compound, system, theory, remark, WF [eV]
Tl3Yb, "film, in (111) orientation,, ~8 Å thick, outermost Tl replaced by Pt", PBEsol, doubtful, 3.95